Calculations on PbCdS2 (space group R-3m) with r²SCAN+rVV10 yield a magnetic moment per atom of 0.0 μB/atom.
With HSE06+D3, we obtain for TlBi4In7S18 (space group Pm) a magnetic moment per atom of 0.0 μB/atom.